According to LAK ΔSCF on r²SCAN geometries, an O atom (bonded to 1 Si at 1.61 Å and 2 Al at 1.83 to 1.97 Å; bonded to the added Si; 3.8 Å into the amorphous Al2O3 from the electrode's outer plane) at Si on Al's site (3.1 Å into the amorphous Al2O3 from the electrode's outer plane) in a stack of amorphous Al₂O₃ capacitor with W(110) electrodes and 6.2 excess O atoms per nm² (remark: atoms' shifts narrowly missed their lab check; one small model of the interface; the stack has a lower, rebuilt form; includes a wider rearrangement of the stack; the oxide's binding energies are probably too high) has a core-level O 1s binding energy (from the Fermi level, calibrated to one measured line) of 532.95 eV.

At the r2SCAN meta-GGA level, a Ga atom (bonded to 4 O at 1.82 to 1.91 Å) in amorphous In-Ga-Zn-O (In:Ga:Zn = 3:2:1) (pristine structure from quench run 5) (remark: such values missed their lab check; a learned potential made the glass) shows a quadrupole coupling C_Q of ⁷¹Ga of -17.4 MHz and a field-gradient asymmetry η of 0.56.

At the HSE06-D3(BJ)//r²SCAN+rVV10 level, the ligand transfer F* + CCl4 → Cl* + CFCl3, which hands Cl to a top In atom (originally bonded to 6 F) on (011̄2) facet of InF₃ (periodic surface cell, 1.17 nm² in area) (remark: not checked against measurements; includes a rearrangement after desorption) shows a desorption energy of the gaseous product of -0.07 eV.

At the HISS level, the oxygen dangling bond (two hafnium neighbors) with added hydrogen close to the interface of amorphous HfO₂ on single-layer MoS₂ (distance from interface 2 into the amorphous HfO₂: 1.2 Å) (remark: one site in one model; a lower structure may be missing; not checked against measurements) shows a passivation reaction energy (negative if exothermic) exchanging atoms with H2 molecules (Fermi level at mid-gap of monolayer MoS2) of -2.17 eV.

According to HSE06 ΔSCF on r²SCAN+rVV10 geometries, a C atom (in C6H16HfN2; bonded to 3 H and N; one of 2 alike) of the adsorbed product of the step O-H* + O-Hf(NEtMe)3* → (O)2Hf(NEtMe)2* + HNEtMe (earlier: Hf(NEtMe)4 binds at O-H and loses NEtMe as HNEtMe) on hydroxylated m-ZrO₂(1̄11) at a bridging OH coverage of 4.5 nm⁻² (0.75 nm⁻² coverage) (remark: its lab check passed, but had no case like this; the product may have lower forms) has a core-level C 1s binding energy (from the vacuum level of the adsorbate-free surface, calibrated to one measured line) of 289.99 eV.

At the DD-RSH-CAM level, a silicon atom occupying a nitrogen lattice site (SiN) in wurtzite GaN shows a displacement of the Si atom from the lattice site (charge +3) of 1.81 Å.

At the r²SCAN+rVV10 level, Cr-doped rocksalt GaN with 4.17% of the cation sites substituted (fully relaxed, single Ga₄₆Cr₂N₄₈ SQS) (remark: this method missed its lab check) shows an energy relative to the wurtzite phase of 782.1 meV per formula unit.

According to TASK, a near-interface oxygen vacancy in the HfO₂/Ga-terminated GaAs(001) stack (2.3 Å into the amorphous HfO2 from interface 2, the lower cation-terminated (001) face of GaAs against HfO2, at a site bonded to 3 Hf) (remark: one site in one model; one charge is only metastable; the glass itself may hold the carrier; the defect moves or rebonds away from this site; not converged with the cell's size; a charge may be bound only by the small cell; a lower structure may be missing; the same calculation in HSE06 missed its lab check) has a transition level above valence band of GaAs (+2/+1) of 2.44 eV.

At the HSE06 (relaxed in HSE06) level, Cl_i in a-In-Ga-O (In:Ga = 3:1) (where at charge -1 it settles as chloride, Cl forming 2.56 Å and 2.60 Å bonds to In, Fermi level at the bottom of the conduction band, ½Cl₂ as the reference state) (remark: a learned potential made the glass; not checked against measurements; one site in one model) shows a formation energy (charge -1) of -0.01 eV.

According to PBEsol ΔSCF on HSE06 geometries, an O atom (bonded to 3 Hf at 2.05 to 2.19 Å; 5.4 Å from the defect's centre; 4.1 Å into the amorphous HfO2 from the interface) at an O vacancy with added 2 F (charge 0; 0.8 Å into the amorphous HfO2 from the interface) in a stack of amorphous HfO₂ film on amorphous InGaZnO₄ (remark: atoms' shifts narrowly missed their lab check; one small model of the interface; includes a wider rearrangement of the stack; atoms move off their sites) has a core-level O 1s binding-energy shift (relative to the mean line inside the amorphous HfO2 without the defect) of -0.49 eV, an initial-state part of the O 1s shift (relative to the mean line inside the amorphous HfO2 without the defect) of -0.49 eV and a final-state (screening) part of the O 1s shift (relative to the mean line inside the amorphous HfO2 without the defect) of 0.00 eV.

According to r²SCAN on HSE06 geometries, antisite silicon on the carbon sublattice (SiC) in 3C-SiC [F4̄3m] (polytype 3C, defect charge +1, total spin 1/2, point group close to Cs) has a net spin on all the C atoms of 0.57 electrons and a net spin on all the Si atoms of 0.43 electrons.

At the r2SCAN meta-GGA level, Cu substituting for W at the coincidence interface of tetragonal WSi₂(110) with Ta-terminated WC-type TaN(0001) (one solute per 0.71 nm² of interface, lattice-matched at 4:9 surface cells with a 0.2° twist, mismatch strain of 3.1% and 2.3% taken up by TaN) (remark: this method missed its lab check; an idealized interface, with no sites tried inside the TaN; the host has moments that may be an artifact; the conductor would break within itself first) shows a Rice-Wang change in the work of separation per solute atom (negative if embrittling) (solute on the WSi2 fracture surface) of -0.74 eV and a change in the work of separation per area (solute on the WSi2 fracture surface) of -0.17 J/m².

According to r²SCAN+rVV10 on rescaled r²SCAN geometries, the bound N–vacancy pair, with the vacancy on the Si site, in CoSi [P2₁3] (N neighboring 3 Co, incl. Si vacancy formation, μ_N from N₂(g), μ_Si from pure Si) (remark: not checked against measurements) has a solution energy (without zero-point energy) of 3.92 eV and a solution energy (with zero-point energy from r2SCAN) of 3.92 eV.

At the HSE06 on r²SCAN geometries level, P-4m2 GaAlAs₂ doped with 1.4×10²¹ cm⁻³ Se (6.25% of the As sites) (long-range-ordered alloy, regularly spaced neutral dopants, constrained to the pristine r2SCAN cell, no SO coupling) (remark: not checked against measurements; the sampled k-points may miss some valleys) shows a Fermi level above the conduction band edge of 0.494 eV.

According to DFT (PBEsol), a rhodium atom occupying a zirconium lattice site (RhZr) in rock salt ZrN [Fm3̄m] (remark: it may have changed its form; not checked against measurements) has a change in formation energy at -2% biaxial strain in the (001) plane of -41 meV, a change in formation energy at +2% biaxial strain in the (001) plane of -263 meV and a change in formation energy at -1% strain under uniaxial stress along [100] of -23 meV.

According to optB86b-vdW, an antiparallel bilayer of GaSe-type AlSe on GaSe in AbbA CbbC stacking (stacking sequence read from the bottom up, capital letters denote anions, lattice-matched by strain) (remark: not checked against measurements; sensitive to the choice of valence shells) has an energy relative to AbbA BaaB stacking of -0.99 meV per unit cell and an interlayer spacing between the facing atomic planes of 3.230 Å.